Simulation summary

Task: estimate the DFT (r2SCAN) result for InNb3 in Cmcm, #63.
Answer: elastic constant (C11) 202 GPa, elastic constant (C12) 115 GPa, elastic constant (C13) 141 GPa, elastic constant (C22) 263 GPa, elastic constant (C23) 81.1 GPa and elastic constant (C33) 274 GPa

Q: What does r²SCAN+U give for Zn2MnP2O8 in P-1, #2?
A: The mean Bader basin volume (Zn) is 9.7 Å³, the mean Bader basin volume (Mn) is 11.8 Å³, the mean Bader basin volume (P) is 2.7 Å³ and the mean Bader basin volume (O) is 14.0 Å³.

Q: What does DFT (r2SCAN) give for Ca4SiP in P4/mmm?
A: The states at the Fermi level is 0.42 per eV per atom.

Task: estimate the r²SCAN+rVV10 shifted to the HSE06 gap result for (C8H6O4)(C4H4N2) in P-1, #2.
Answer: refractive index at 589 nm (at 27° from a) 1.52, refractive index at 589 nm (nearly perpendicular to the ac plane) 1.96 and refractive index at 589 nm (at 28° from c) 2.03

Task: estimate the r²SCAN+rVV10 result for stibnite antimony sulfide in Pnma, #62.
Answer: hole mass (along b) 0.74 m_e, hole mass (along c) 1.0 m_e and hole mass (along a) 1.8 m_e

Q: What does r²SCAN+rVV10 give for Al3Te3I in Pnma?
A: The bulk over shear modulus is 1.63, the longitudinal sound speed is 2.72 km/s, the transverse sound speed is 1.58 km/s, the mean sound speed is 1.75 km/s, the Debye temperature is 163 K and the minimum lattice thermal conductivity is 0.32 W/(m K).

Q: What does DFT (r2SCAN) give for Sc2Au4Zn5 in Fmmm?
A: The mean Bader basin volume (Sc) is 12.4 Å³, the mean Bader basin volume (Au) is 23.6 Å³ and the mean Bader basin volume (Zn) is 15.3 Å³.

Q: What does DFT (r2SCAN) give for Pt2RhMg3Y3 in P-62m, #189?
A: The formation energy is -0.89 eV per atom.